Computed values

the aqueous cleavage of the Ge-Si bond of Ge(SiH3)(OH)2-SiH3 (a cluster model of SiGe) by OH⁻ with N(CH3)4⁺ (3 further explicit waters, etchant at 1 mol/L, its parts already together, associative path) was studied in ωB97M-V/SMD//B3LYP-D4 (remark: this method missed its lab check), where its electronic energy of the post-reaction complex with respect to the separated reactants equals -78.2 kJ mol⁻¹.
Within ωB97M-V/SMD//B3LYP-D4, Si-Si scission by HF(aq) (Si model cluster: SiH₂(OH)-SiH(SiH₃)₂) (3 additional explicit water molecules, 1 M etchant, associative mechanism) (remark: this method missed its lab check) is found to have an electronic energy of the post-reaction complex with respect to the separated reactants of -141.9 kJ mol⁻¹.
the aqueous cleavage of the Si-O bond of SiF2-O in the ring SiF2O(SiH2O)4 (a cluster model of SiO2) by HF with H3O⁺ (associative reaction path, 1 M etchant as a preformed complex, 3 added explicit waters) was studied in ωB97M-V/SMD//B3LYP-D4 (remark: this method missed its lab check), where its electronic energy of the post-reaction complex with respect to the separated reactants equals -40.3 kJ mol⁻¹.
the cleavage of the Si–Ge bond by aqueous F⁻ in the SiH(GeH₃)(OH)-GeH₃ cluster model of SiGe (3 additional explicit water molecules, 1 M etchant, associative mechanism) was studied in ωB97M-V/SMD//B3LYP-D4 (remark: this method missed its lab check), where its electronic energy of the post-reaction complex with respect to the separated reactants equals -109.5 kJ mol⁻¹.
Within ωB97M-V/SMD//B3LYP-D4, Si–O bond cleavage in Si(OSiH₃)(OH)₂-OSiH₃ (SiO₂ cluster model) by acetic acid in aqueous solution (3 additional explicit water molecules, 1 M etchant, associative mechanism) (remark: this method missed its lab check) is found to have an electronic energy of the post-reaction complex with respect to the separated reactants of -15.8 kJ mol⁻¹.
the aqueous cleavage of the Si-F bond of Si(OSiH3)3-F (a cluster model of fluorinated SiO2) by water (helped by F⁻) (3 further explicit waters, etchant at 1 mol/L, associative path) was studied in ωB97M-V/SMD//B3LYP-D4 (remark: this method missed its lab check), where its electronic energy of the post-reaction complex with respect to the separated reactants equals -42.6 kJ mol⁻¹.
the aqueous cleavage of the Si-N bond of Si(NH2)2F-NHSiH3 (a cluster model of silicon nitride) by H3PO4 with H3O⁺ (3 further explicit waters, etchant at 1 mol/L, its parts already together, associative path) was studied in ωB97M-V/SMD//B3LYP-D4 (remark: this method missed its lab check), where its electronic energy of the post-reaction complex with respect to the separated reactants equals -208.4 kJ mol⁻¹.
Within ωB97M-V/SMD//B3LYP-D4, OH⁻ attack on a Si(OH)₃-NHSi(CH₃)₃ cluster representing SiCN with Si–N bond rupture in aqueous medium (3 additional explicit water molecules, 1 M etchant, associative mechanism) (remark: this method missed its lab check) is found to have an electronic energy of the post-reaction complex with respect to the separated reactants of -115.3 kJ mol⁻¹.
water-induced Si–Ge bond scission in aqueous SiH(SiH₃)₂-GeH₃ (a molecular model of SiGe) (3 additional explicit water molecules, pure water, direct pathway without an adduct) was studied in ωB97M-V/SMD//B3LYP-D4 (remark: this method missed its lab check), where its electronic energy of the post-reaction complex with respect to the separated reactants equals -54.9 kJ mol⁻¹.
the H₂SO₄-aided reaction of Si(OH)₃-NH₂ (SiN cluster model) with liquid water to break the Si-N bond (associative reaction path, 1 M etchant as a preformed complex, 3 added explicit waters) was studied in ωB97M-V/SMD//B3LYP-D4 (remark: this method missed its lab check), where its electronic energy of the post-reaction complex with respect to the separated reactants equals -152.0 kJ mol⁻¹.
Within ωB97M-V/SMD//B3LYP-D4, the NH₃-aided reaction of Si(NHSiH₃)₃-NH₂ (SiN cluster model) with liquid water to break the Si-N bond (3 additional explicit water molecules, 1 M etchant, associative mechanism) (remark: this method missed its lab check) is found to have an electronic energy of the post-reaction complex with respect to the separated reactants of -82.8 kJ mol⁻¹.
Si-H bond cleavage in Si(GeH₃)F₂-H (SiGe cluster model) by aqueous HF₂⁻ (3 additional explicit water molecules, 1 M etchant, associative mechanism) was studied in ωB97M-V/SMD//B3LYP-D4 (remark: this method missed its lab check), where its electronic energy of the post-reaction complex with respect to the separated reactants equals -152.7 kJ mol⁻¹.
the reaction of the silicon oxynitride model cluster Si(OSiH₃)₂(NH₂)-OSiH₃ with aqueous HF₂⁻ to break the Si–O bond (3 additional explicit water molecules, 1 M etchant, associative mechanism) was studied in ωB97M-V/SMD//B3LYP-D4 (remark: this method missed its lab check), where its electronic energy of the post-reaction complex with respect to the separated reactants equals -102.2 kJ mol⁻¹.
the aqueous cleavage of the Si-Si bond of Si(OH)-Si across the dimer of a nine-atom cage cut from Si(100) and capped with H (a cluster model of silicon) by F⁻ (3 additional explicit water molecules, 1 M etchant, associative mechanism) was studied in ωB97M-V/SMD//B3LYP-D4 (remark: this method missed its lab check), where its electronic energy of the post-reaction complex with respect to the separated reactants equals -120.5 kJ mol⁻¹.
Within ωB97M-V/SMD//B3LYP-D4, the aqueous cleavage of the B-O bond of B(OH)2-OSi(OH)3 (a cluster model of borosilicate glass) by water (helped by H2SO4) (3 further explicit waters, etchant at 1 mol/L, its parts already together, associative path) (remark: this method missed its lab check) is found to have an electronic energy of the post-reaction complex with respect to the separated reactants of -49.3 kJ mol⁻¹.
Within ωB97M-V/SMD//B3LYP-D4, the aqueous cleavage of the In-O bond of In(OH)2(H2O)-OZn(OH)(H2O)2 (a cluster model of an oxide of In, Ga, Zn or Sn, such as IGZO or ITO) by HF with H3O⁺ (3 extra explicit H2O, [preassociated etchant] = 1 M, via initial coordination of the entering group to the metal) (remark: this method missed its lab check; includes the metal's uptake of water; the metal may hold too few waters; forms with a further bridge, which can be much lower, were left out) is found to have an electronic energy of the post-reaction complex with respect to the separated reactants of -166.7 kJ mol⁻¹.
the breaking of the Ga-Sb bond in a cluster model of GaSb, GaCl₂(H₂O)-SbH₂, on reaction with HF in the aqueous phase (with 3 extra explicit water molecules and 1 M etchant, route where the new group first attaches to the metal) was studied in ωB97M-V/SMD//B3LYP-D4 (remark: this method missed its lab check; includes the metal's uptake of water; the metal may hold too few waters), where its electronic energy of the post-reaction complex with respect to the separated reactants equals -45.6 kJ mol⁻¹.
the cleavage of the Y–O bond by aqueous F⁻ in the YF₂(H₂O)-OY(OH)₂(H₂O) cluster model of Y₂O₃ (with 3 extra explicit water molecules and 1 M etchant, route where the new group first attaches to the metal) was studied in ωB97M-V/SMD//B3LYP-D4 (remark: this method missed its lab check; includes the metal's uptake of water; the metal may hold too few waters; forms with a further bridge, which can be much lower, were left out), where its electronic energy of the post-reaction complex with respect to the separated reactants equals -133.9 kJ mol⁻¹.
the aqueous cleavage of the Si-H bond of Si(OSiH3)(SiH3)(OH)-H (a cluster model of silicon with oxygen) by OH⁻ (3 additional explicit water molecules, 1 M etchant, associative mechanism) was studied in ωB97M-V/SMD//B3LYP-D4 (remark: this method missed its lab check), where its electronic energy of the post-reaction complex with respect to the separated reactants equals -149.0 kJ mol⁻¹.
the aqueous cleavage of the Si-C bond of Si(OH)3-C≡CH (a cluster model of a low-k film, as made or after a plasma) by F⁻ (3 additional explicit water molecules, 1 M etchant, associative mechanism) was studied in ωB97M-V/SMD//B3LYP-D4 (remark: this method missed its lab check), where its electronic energy of the post-reaction complex with respect to the separated reactants equals -94.9 kJ mol⁻¹.
ethylenediamine-promoted hydrolytic cleavage of the Si–N bond of Si(OH)₃-NH₂ (a cluster representing silicon nitride) in water (3 additional explicit water molecules, 1 M etchant, associative mechanism) was studied in ωB97M-V/SMD//B3LYP-D4 (remark: this method missed its lab check), where its electronic energy of the post-reaction complex with respect to the separated reactants equals -98.8 kJ mol⁻¹.
Within ωB97M-V/SMD//B3LYP-D4, aqueous-phase Si–N bond breaking by H₃PO₄ in silicon nitride modeled by the Si(OH)₂F-NHSiH₃ cluster (3 additional explicit water molecules, 1 M etchant, associative mechanism) (remark: this method missed its lab check) is found to have an electronic energy of the post-reaction complex with respect to the separated reactants of -105.6 kJ mol⁻¹.
HF₂⁻-induced Si–Si cleavage of Si(OH)₃-SiH₂OH in water (cluster model for Si) (3 additional explicit water molecules, 1 M etchant, associative mechanism) was studied in ωB97M-V/SMD//B3LYP-D4 (remark: this method missed its lab check), where its electronic energy of the post-reaction complex with respect to the separated reactants equals -203.3 kJ mol⁻¹.
the aqueous cleavage of the Si-O bond of Si(OH)F2-OSiH3 (a cluster model of SiO2) by H2O2 (keeping its O-O bond) (3 further explicit waters, etchant at 1 mol/L, associative path) was studied in ωB97M-V/SMD//B3LYP-D4 (remark: this method missed its lab check), where its electronic energy of the post-reaction complex with respect to the separated reactants equals -6.2 kJ mol⁻¹.
the reaction of the silicon oxynitride model cluster Si(NHSiH₃)(OSiH₃)(OH)-NHSiH₃ with aqueous OH⁻ to break the Si–N bond (3 additional explicit water molecules, 1 M etchant, associative mechanism) was studied in ωB97M-V/SMD//B3LYP-D4 (remark: this method missed its lab check), where its electronic energy of the post-reaction complex with respect to the separated reactants equals -108.2 kJ mol⁻¹.
the breaking of the Si-N bond in a cluster model of SiCN, Si(CH₃)₂(NH₂)-NHSiH₃, on reaction with HF in the aqueous phase (3 additional explicit water molecules, 1 M etchant, associative mechanism) was studied in ωB97M-V/SMD//B3LYP-D4 (remark: this method missed its lab check), where its electronic energy of the post-reaction complex with respect to the separated reactants equals -121.3 kJ mol⁻¹.
the aqueous oxidation of the Si-Si bond of SiH(OH)-Si on an edge of a ten-atom cage cut from silicon and capped with H, as on a (100) face (a cluster model of silicon) by H2O2 (3 further explicit waters, etchant at 1 mol/L, multistep oxidation) was studied in ωB97M-V/SMD//B3LYP-D4 (remark: this method missed its lab check), where its electronic energy of the post-reaction complex with respect to the separated reactants equals -545.4 kJ mol⁻¹.
Within ωB97M-V/SMD//B3LYP-D4, the aqueous cleavage of the Si-Ge bond of Si(OSiH3)3-GeH3 (a cluster model of SiGe under its native oxide) by water (model with 3 extra explicit waters, reacting associatively in pure water) (remark: this method missed its lab check) is found to have an electronic energy of the post-reaction complex with respect to the separated reactants of -128.5 kJ mol⁻¹.
OH⁻ attack on a Ge(OH)₃-SiH₃ cluster representing SiGe with Ge–Si bond rupture in aqueous medium (3 additional explicit water molecules, 1 M etchant, associative mechanism) was studied in ωB97M-V/SMD//B3LYP-D4 (remark: this method missed its lab check), where its electronic energy of the post-reaction complex with respect to the separated reactants equals -81.1 kJ mol⁻¹.
the aqueous cleavage of the Si-Si bond of Si(SiH3)(CH3)(OH)-SiH3 (a cluster model of silicon with carbon) by HF2⁻ (3 additional explicit water molecules, 1 M etchant, associative mechanism) was studied in ωB97M-V/SMD//B3LYP-D4 (remark: this method missed its lab check), where its electronic energy of the post-reaction complex with respect to the separated reactants equals -150.1 kJ mol⁻¹.
Within ωB97M-V/SMD//B3LYP-D4, aqueous-phase Si–N bond breaking by HF in silicon nitride modeled by the Si(OH)₃-NHSiF₃ cluster (3 additional explicit water molecules, 1 M etchant, associative mechanism) (remark: this method missed its lab check) is found to have an electronic energy of the post-reaction complex with respect to the separated reactants of -86.8 kJ mol⁻¹.
aqueous-phase Si–N bond breaking by H₃PO₄ in silicon nitride modeled by the Si(NHSiH₃)(NH₂)₂-NHSiH₃ cluster (3 additional explicit water molecules, 1 M etchant, associative mechanism) was studied in ωB97M-V/SMD//B3LYP-D4 (remark: this method missed its lab check), where its electronic energy of the post-reaction complex with respect to the separated reactants equals -133.5 kJ mol⁻¹.